Computed values

Crystal & Space group & System & Theory & Remark & Result \\
\hline
Ag7Al & Fm-3m & neutral Al interstitial, 32-atom cell & r2SCAN+rVV10 & - & average DOS within approximately ±0.4 eV of the Fermi level 0.269 states/eV per atom \\
AgPdBaSb$_2$ & Cmme, no. 67 & Bi-on-Sb substitution (4-fold site), 1 of 12 replaced & r2SCAN & - & average DOS within approximately ±0.4 eV of the Fermi level 0.371 states/eV per atom \\
PdS & P-3m1 & Cl substituting for S, under +2% of biaxial strain in the (0001) plane, 1 in 18 & PBEsol & - & average DOS within approximately ±0.4 eV of the Fermi level 0.596 states/eV per atom \\
Bi$_3$La$_6$SbTe$_2$ & C2/m, no. 12 & neutral La vacancy (next to 3 Bi and 3 Te), 36-atom supercell & HSE06 & - & average DOS within approximately ±0.4 eV of the Fermi level 0.215 states/eV per atom \\
Pt2Co3Ru3Al8 & I4/mmm & - & PBEsol & - & average DOS within approximately ±0.4 eV of the Fermi level 0.299 states/eV per atom; mixing energy relative to PtCo$_3$Al$_4$ and PtRu$_3$Al$_4$ in the P4/mmm structure -13.81 meV per atom \\
Al$_7$AgCa$_2$ & P$\bar{4}$m2, no. 115 & Li-on-Ag substitution, 1 of 4 replaced & r2SCAN+SOC & - & average DOS within approximately ±0.4 eV of the Fermi level 0.241 states/eV per atom \\
MoTaN & P4/nmm, no. 129 & Sb-on-Mo substitution, with 6.25% antimony & r2SCAN & - & average DOS within approximately ±0.4 eV of the Fermi level 0.260 states/eV per atom \\
hexagonal Ti₂WMoTe₈ & P-6m2 & neutral Te antisite on the W site, calculated in a cell of 48 atoms & OFR2 & - & average DOS within approximately ±0.4 eV of the Fermi level 0.458 states/eV per atom \\
Cu2Cr3SbSe8 & R-3m & neutral O interstitial, 28-atom cell & MS1 & - & average DOS within approximately ±0.4 eV of the Fermi level 0.246 states/eV per atom; spin polarisation near the Fermi level 17.18 %; net spin magnetisation per cell 16.98 μB; highest spin moment of any atom 2.924 μB \\
Al$_3$Ir$_2$La & Cmcm, no. 63 & neutral Al self-interstitial, 24-atom supercell & SOGGA & - & average DOS within approximately ±0.4 eV of the Fermi level 0.430 states/eV per atom \\
CuYMg$_{11}$ & C2/m, no. 12 & - & HSE06 & doubtful & average DOS within approximately ±0.4 eV of the Fermi level 0.416 states/eV per atom \\
In$_8$Mg$_4$Sr & C2/m, no. 12 & - & TASK & - & average DOS within approximately ±0.4 eV of the Fermi level 0.346 states/eV per atom \\
V$_2$Cl$_3$Br$_3$ & P$\bar{6}$2m, no. 189 & Mg-on-vanadium substitution, 1 of 6 replaced & LDA & - & average DOS within approximately ±0.4 eV of the Fermi level 0.609 states/eV per atom; spin polarisation near the Fermi level 86.07 %; net spin magnetisation per cell 8.998 μB; highest spin moment of any atom 1.855 μB \\
Ir$_4$NbY$_2$Si$_3$ & P$\bar{4}$m2, no. 115 & Al-on-Si substitution (5-fold site), 1 of 12 replaced & HSE06 & - & average DOS within approximately ±0.4 eV of the Fermi level 0.410 states/eV per atom \\
TiPdTe4 & P-3m1 & neutral Te-on-Pd antisite, 24-atom cell & HSE06 & - & average DOS within approximately ±0.4 eV of the Fermi level 0.364 states/eV per atom \\
BaPtGa3 & I4mm & neutral Ga vacancy (4-fold site), 25-atom cell & MS0 & - & average DOS within approximately ±0.4 eV of the Fermi level 0.498 states/eV per atom \\
tetragonal Cr$_2$NiO$_4$ & - & Li-on-Ni substitution, 1 of 4 replaced & BEEF-vdW & - & average DOS within approximately ±0.4 eV of the Fermi level 0.828 states/eV per atom; spin polarisation near the Fermi level 23.69 %; net spin magnetisation per cell 24.75 μB; highest spin moment of any atom 2.635 μB \\
AlAuSc & P$\bar{6}$2c, no. 190 & - & HSEsol & - & average DOS within approximately ±0.4 eV of the Fermi level 0.335 states/eV per atom \\
Sn$_3$In$_2$Mg$_3$ & P$\bar{1}$, no. 2 & Ga-on-In substitution, 1 of 8 replaced & BEEF-vdW & - & average DOS within approximately ±0.4 eV of the Fermi level 0.438 states/eV per atom \\
In$_2$Sc$_2$Y$_2$O & I4/mmm, no. 139 & W-on-Sc substitution, with 25% tungsten & r2SCAN & doubtful: the average over energy may be far from the value at the Fermi level itself, and can even change the other way & average DOS within approximately ±0.4 eV of the Fermi level 0.521 states/eV per atom \\
Al$_3$CoNb$_2$ & P6$_3$/mmc, no. 194 & - & HSE06 & - & average DOS within approximately ±0.4 eV of the Fermi level 0.514 states/eV per atom \\
antiperovskite Mn$_4$N & Pm$\bar{3}$m, no. 221 & In-on-Mn substitution (12-fold site), 1 of 32 replaced & HSE06 & - & average DOS within approximately ±0.4 eV of the Fermi level 0.448 states/eV per atom; spin polarisation near the Fermi level -76.51 %; net spin magnetisation per cell 118.5 μB; highest spin moment of any atom 4.243 μB \\
infinite-layer CuBaO$_2$ & - & - & PBEsol & - & average DOS within approximately ±0.4 eV of the Fermi level 0.325 states/eV per atom \\
PtAu3 & C2/m & - & r2SCAN+SOC & - & average DOS within approximately ±0.4 eV of the Fermi level 0.291 states/eV per atom \\
CoMnNbHf & F$\bar{4}$3m, no. 216 & - & TM & - & average DOS within approximately ±0.4 eV of the Fermi level 0.570 states/eV per atom; spin polarisation near the Fermi level 49.27 %; highest spin moment of any atom 1.112 μB \\
MnIn$_4$CuSe$_8$ & R3m, no. 160 & neutral In vacancy (4-fold site), 28-atom supercell & PBEsol & - & average DOS within approximately ±0.4 eV of the Fermi level 0.473 states/eV per atom; spin polarisation near the Fermi level 15.79 %; net spin magnetisation per cell 5.733 μB; highest spin moment of any atom 3.245 μB \\
InAg$_2$Mg$_8$ & Imm2, no. 44 & Cd-on-In substitution, 1 of 4 replaced & HSE06 & - & average DOS within approximately ±0.4 eV of the Fermi level 0.275 states/eV per atom \\
In$_2$Ag$_3$Au & P3m1, no. 156 & Hg-on-Ag substitution (site 4 of 6), 1 of 24 replaced & LDA & - & average DOS within approximately ±0.4 eV of the Fermi level 0.327 states/eV per atom \\
InPt$_6$Nb & P4/mmm, no. 123 & - & r2SCAN+SOC & - & average DOS within approximately ±0.4 eV of the Fermi level 0.348 states/eV per atom \\
SnW$_3$S$_4$Se$_4$ & Pm, no. 6 & - & r2SCAN & - & average DOS within approximately ±0.4 eV of the Fermi level 0.206 states/eV per atom \\
Gd2Ir2O7 & Fd-3m & - & PBEsol & - & average DOS within approximately ±0.4 eV of the Fermi level 0.413 states/eV per atom; spin polarisation near the Fermi level -1.55 %; highest spin moment of any atom 6.828 μB \\
Sr2Ag5Zn5 & Pmmm & - & PBEsol & - & average DOS within approximately ±0.4 eV of the Fermi level 0.435 states/eV per atom \\